Computed values

Compound  Space group  System  Method  Remark  Result
ZrPdSn  P63/mmc  neutral Pd vacancy, 36-atom cell  DFT (r2SCAN)  -  average DOS within approximately ±0.4 eV of the Fermi level 0.594 states/eV per atom
Pd3SbO8  R-3m  -  hybrid DFT (HSE06)  -  average DOS within approximately ±0.4 eV of the Fermi level 0.272 states/eV per atom
Pd2Si  P31m  Ga substituting for Si (site 2 of 2), 1 in 9  rMS-RPBEl  -  average DOS within approximately ±0.4 eV of the Fermi level 0.252 states/eV per atom
Ni7Cu5  Pmm2  Al substituting for Ni (site 3 of 5), 1 in 21  DFT (r2SCAN)  -  average DOS within approximately ±0.4 eV of the Fermi level 0.855 states/eV per atom; electron spin polarization in an energy window around E_F -56.73 %; max. atomic spin moment m_s 0.697 Bohr magnetons
Ni2CuAl4  C2/m  -  DFT (LDA)  doubtful  average DOS within approximately ±0.4 eV of the Fermi level 0.304 states/eV per atom
LaAg4Sn  F-43m  -  OFR2  -  average DOS within approximately ±0.4 eV of the Fermi level 0.504 states/eV per atom
Ba4Rh2Ag  I-42d  -  DFT-PBEsol  -  average DOS within approximately ±0.4 eV of the Fermi level 0.483 states/eV per atom
Pd2CuIn  P3m1  -  DFT (LDA)  -  average DOS within approximately ±0.4 eV of the Fermi level 0.558 states/eV per atom
Nb3V2N5  P-6m2  -  rMS-RPBEl  -  average DOS within approximately ±0.4 eV of the Fermi level 0.184 states/eV per atom
Co2HfCSi  Cmcm  -  DFT (r2SCAN)  -  average DOS within approximately ±0.4 eV of the Fermi level 0.692 states/eV per atom
Ba2YHfO6  Fm-3m  neutral Ba vacancy (VBa), 40-atom simulation cell  vdW-DF2  -  average DOS within approximately ±0.4 eV of the Fermi level 0.946 states/eV per atom
W3Mo3Pt2  P4mm  -  hybrid DFT (HSE06)  -  average DOS within approximately ±0.4 eV of the Fermi level 0.630 states/eV per atom